Computed values

At the HSE level, orthorhombic Ta2HfON4 in Cmcm (temperature: 300, grain: 20) shows a lattice thermal conductivity along c at 300 K by the Boltzmann equation in HSE06 of 7.19 W/(m K).